Compound; Case; Method; Remark; Result
AlI3 adsorbed on Al-terminated θ-CuAl2(001) precovered with 2.2 hexafluoroacetylacetonate groups per square nanometre; 1.83 nm² cell, hfac: hexafluoroacetylacetonate; optB88-vdW//rev-vdW-DF2; "the same calculation in rev-vdW-DF2 missed its lab check on clean surfaces; the surface itself rearranges; the layer rearranges into a higher form than its reference, and a lower one may exist; an adsorbed state may be short-lived; the layer has a lower arrangement that the search missed; the search may have missed a lower arrangement of the layer"; adsorption energy E_ads (negative = bound) -1.08 eV
GaMe3 adsorbed on Ge(110), with one H on each top Ge atom; undissociated, 0.74 molecules/nm²; HSE06-D3//r2SCAN+rVV10; not checked against measurements; adsorption energy (negative if bound) -0.53 eV
HCN on Al/Co-terminated CoAl(110) at an initial Al adatom coverage of 14.3 × 10¹⁴ cm⁻²; 0.91 nm² surface supercell; optB88-vdW//rev-vdW-DF2; the same calculation in rev-vdW-DF2 missed its lab check on clean surfaces; "adsorption energy E_ads (negative = bound) -1.79 eV; change in adsorption energy relative to the clean surface (positive = weaker binding) 0.38 eV"
SiH2Cl2 adsorbed on CsCl-type RuSi(110), Ru/Si termination, Cl precoverage 7.2 nm⁻²; 0.97 nm² surface supercell; rev-vdW-DF2; "this method missed its lab check on clean surfaces; the layer rearranges into a higher form than its reference, and a lower one may exist"; adsorption energy E_ads (negative = bound) -0.60 eV
Zn* on Ru(0001) with 15.7 pre-adsorbed Zn* per nm²; 1.02 nm² surface supercell; optB88-vdW//rev-vdW-DF2; the same calculation in rev-vdW-DF2 missed its lab check on clean surfaces; "adsorption energy E_ads (negative = bound) -0.53 eV; change in adsorption energy relative to the clean surface (positive = weaker binding) 1.06 eV"
SiH2I2 adsorbed on Si-terminated tetragonal MoSi2(112) precovered with 6.5 Br per nm²; 1.24 nm² cell; optB88-vdW//rev-vdW-DF2; "the same calculation in rev-vdW-DF2 missed its lab check on clean surfaces; the surface itself rearranges; the layer has a lower arrangement that the search missed"; "adsorption energy E_ads (negative = bound) -0.62 eV; change in adsorption energy relative to the clean surface (positive = weaker binding) 0.09 eV"
N2H4 adsorbed on Si(110)-(1×1)-H with monolayer H termination of the top Si atoms; undissociated, 0.80 molecules/nm²; RPBE-D3//r2SCAN+rVV10; not checked against measurements; adsorption energy (negative if bound) -0.21 eV
atomic N adsorbed on AlN(10-10), with one OH on each top Al and one H on each top N; surface coverage 1.08 /nm²; HSE06-D3//r2SCAN+rVV10; "not checked against measurements; the surface is metastable, as it has a lower form; a bond of the surface opens"; "adsorption energy (negative if bound) -1.77 eV; adsorption energy using one-half the total energy of free N2 as the zero 3.14 eV"
adsorbed Co(CO)3(NO) on CoSi(100) (mixed Co/Si termination, CO precoverage 3.4 nm⁻²); 1.17 nm² surface supercell; r2SCAN+rVV10//rev-vdW-DF2; "the same calculation in rev-vdW-DF2 missed its lab check on clean surfaces; an adsorbed state may be short-lived; it may split as it lands; the slab's lower magnetic state isn't used"; adsorption energy E_ads (negative = bound) -2.44 eV
SiMe2(NMe2)2 adsorbed on hydroxylated bixbyite In2O3(111), with 3.4 bridging OH per nm²; undissociated, 0.56 molecules/nm²; ωB97M-V//r2SCAN+rVV10; not checked against measurements; adsorption energy (negative if bound) -1.09 eV
Zr(NEtMe)4 adsorbed on β-Si3N4(0001) with 6.0 OH and 6.0 NH per nm²; undissociated, 0.67 molecules/nm²; HSE06-D3//r2SCAN+rVV10; "not checked against measurements; the surface is metastable, as it has a lower form; at best metastable, as a reacted form is lower in r2SCAN+rVV10"; adsorption energy (negative if bound) -1.01 eV
CH3C(CH2)CH3 adsorbed on Al-terminated D023-ZrAl3(110); -; r2SCAN+rVV10//rev-vdW-DF2; the same calculation in rev-vdW-DF2 missed its lab check; "adsorption energy E_ads (negative = bound) -0.87 eV; ΔE_form (ref. CH4(g) and H2(g)) 2.83 eV"